Relaxed structures from a DFT study of MgZnO2 (Pmc21) with Mo on 12.5% of the Zn sites (2.6×10²¹ cm⁻³); ordered alloy, periodic array of neutral dopants, at the undoped r2SCAN lattice

They can include metastable forms, forms that only their symmetry keeps from distorting, and reference structures, such as a clean host or a free molecule. Many lattices were held, and may come from another functional.

A doped cell (8 Mg, 1 Mo, 16 O and 7 Zn atoms, net moment 3.8 μB), relaxed in r2SCAN on the undoped crystal's lattice:
32
Lattice="0 -5.614 5.1527 0 5.614 5.1527 -6.5291 0 -5.1527" pbc="T T T"
Mg -6.508 -0.937 -2.568
O -4.897 -1.915 -1.976
Mg -6.52 -4.668 -0.016
Zn -4.897 -1.882 0.024
Zn -4.897 3.792 0.011
Mg -3.184 0.919 0.061
O -4.897 1.821 0.401
O -6.524 -0.94 0.627
O -3.27 -0.94 0.627
O -1.594 1.872 0.607
O -4.897 -3.778 0.663
Zn -4.897 1.863 2.491
Zn -1.535 -3.675 2.574
Mg -3.256 -0.956 2.594
Zn -1.729 1.939 2.574
Mg -3.286 4.677 2.584
Mo -4.897 -3.977 2.743
O -4.897 -1.78 3.202
O -1.612 -1.83 3.178
O -6.479 0.927 3.16
O -3.314 0.927 3.16
O -1.653 3.784 3.178
O -3.02 -4.712 3.257
O -0.245 0.902 3.257
Mg -3.273 0.946 5.137
Zn -1.625 -1.871 5.156
Mg -0.08 0.919 5.214
Zn -1.639 3.743 5.156
O -3.246 -0.917 5.763
O -1.671 1.872 5.759
O -0.018 4.696 5.763
Mg -0.008 -0.956 7.746

A doped cell (8 Mg, 1 Mo, 16 O and 7 Zn atoms, net moment 1 μB), relaxed in r2SCAN on the undoped crystal's lattice:
32
Lattice="0 -5.614 5.1527 0 5.614 5.1527 -6.5291 0 -5.1527" pbc="T T T"
Mo -4.897 1.726 -2.233
O -4.897 -1.868 -1.978
Mg -6.488 -4.638 0.031
Zn -4.897 -1.875 0.043
Zn -4.897 3.802 0.011
Mg -3.192 0.906 0.071
O -4.897 1.834 0.356
O -3.252 -0.938 0.63
O -1.601 1.859 0.608
O -4.897 -3.733 0.776
Zn -4.897 1.89 2.495
Zn -1.548 -3.709 2.576
Mg -0.01 -1.001 2.564
Mg -3.252 -0.928 2.584
Zn -1.717 1.905 2.577
Mg -3.254 4.613 2.564
O -4.897 -1.84 3.123
O -3.147 -4.742 3.232
O -1.648 -1.856 3.176
O -6.483 0.934 3.196
O -3.311 0.934 3.196
O -0.118 0.872 3.232
O -1.617 3.758 3.176
Zn -1.637 -1.875 5.163
Mg -0.073 0.906 5.224
Mg -3.305 0.976 5.184
Zn -1.627 3.739 5.163
O -3.26 -0.903 5.757
O -0.013 -0.938 5.783
O -1.664 1.859 5.761
O -0.005 4.711 5.757
Mg -0.012 -0.928 7.737

A doped cell (8 Mg, 1 Mo, 16 O and 7 Zn atoms, net moment 3.9 μB), relaxed in r2SCAN on the undoped crystal's lattice:
32
Lattice="0 -5.614 5.1527 0 5.614 5.1527 -6.5291 0 -5.1527" pbc="T T T"
Mg -6.513 -0.946 -2.585
O -4.909 -1.898 -2.001
O -6.524 0.891 -1.959
O -3.115 0.678 -1.789
Zn -4.902 -1.808 -0.017
Mg -6.52 0.955 -0.014
Zn -4.927 3.783 0
Mg -3.204 0.903 0.158
O -4.866 1.873 0.516
O -4.912 -3.701 0.577
O -1.608 1.887 0.628
O -3.259 -0.964 0.661
Zn -4.923 1.849 2.548
Mg -3.262 4.541 2.548
Mo -4.552 -3.739 2.614
Zn -1.67 -3.701 2.559
Mg -3.256 -0.98 2.614
Zn -1.585 1.841 2.612
O -3.282 0.919 3.144
O -4.986 -1.75 3.152
O -1.597 -1.834 3.196
O -1.631 3.711 3.172
Mg -0.013 -4.637 5.148
Mg -3.259 0.971 5.117
Zn -1.618 -1.862 5.162
Zn -1.639 3.735 5.157
O -3.274 -0.905 5.733
O -1.616 1.846 5.717
O -0.019 4.718 5.749
O 0 -0.895 5.765
Mg -0.08 -0.897 7.721
O -0.031 0.965 8.327

A doped cell (8 Mg, 1 Mo, 16 O and 7 Zn atoms, net moment 3.9 μB), relaxed in r2SCAN on the undoped crystal's lattice:
32
Lattice="0 -5.614 5.1527 0 5.614 5.1527 -6.5291 0 -5.1527" pbc="T T T"
O -4.897 -1.91 -1.987
Zn -4.897 -1.873 0.001
Mg -3.253 0.938 0.008
Zn -4.897 3.824 0.119
O -4.897 1.887 0.503
O -4.897 -3.814 0.578
O -6.521 -0.923 0.603
O -3.273 -0.923 0.603
O -1.636 1.853 0.582
Zn -4.897 1.834 2.545
Zn -1.701 -3.735 2.568
Mo -4.897 -3.449 2.606
Mg -0.003 -1.008 2.601
Mg -3.205 -0.905 2.566
Zn -1.564 1.879 2.568
Mg -3.261 4.606 2.601
O -3.241 -4.79 3.207
O -1.637 -1.87 3.19
O -0.023 0.824 3.207
O -3.238 0.962 3.155
O -1.628 3.744 3.19
O -4.897 -1.549 3.291
Mg -0.031 -4.675 5.127
Mg -3.234 0.939 5.127
Zn -1.624 -1.882 5.166
Mg -0.012 0.938 5.16
Zn -1.64 3.732 5.166
O -1.628 1.853 5.734
O -3.232 -0.908 5.792
O -0.032 4.706 5.792
Mg -0.059 -0.905 7.719
O -0.027 0.962 8.307

A doped cell (8 Mg, 1 Mo, 16 O and 7 Zn atoms, net moment 2 μB), relaxed in r2SCAN on the undoped crystal's lattice:
32
Lattice="0 -5.614 5.1527 0 5.614 5.1527 -6.5291 0 -5.1527" pbc="T T T"
Mg -6.515 -0.961 -2.617
O -4.897 -0.675 -1.585
Mg -3.212 0.761 -0.162
O -4.897 1.733 -0.247
Mg -6.515 -4.685 0.053
Zn -4.897 -1.797 0.103
O -1.698 1.787 0.512
O -6.495 4.65 0.562
O -4.897 -3.733 0.655
O -3.167 -0.982 0.682
Zn -4.897 3.451 0.668
Zn -1.369 -3.685 2.469
Zn -1.895 1.929 2.469
Mg -3.279 4.653 2.535
Mg -3.237 -0.988 2.629
Zn -4.897 1.971 2.639
Mo -4.897 -3.917 2.844
O -4.897 -2.022 2.867
O -3.049 -4.605 2.968
O -0.215 1.009 2.968
O -1.577 -1.863 3.171
O -6.448 0.863 3.239
O -3.345 0.863 3.239
O -1.687 3.751 3.171
Mg -0.053 0.761 4.99
Zn -1.676 -1.937 5.151
Mg -3.279 0.929 5.206
Zn -1.589 3.677 5.151
O -3.299 -0.964 5.715
O -1.567 1.787 5.665
O -0.098 -0.982 5.835
Mg -0.028 -0.988 7.782
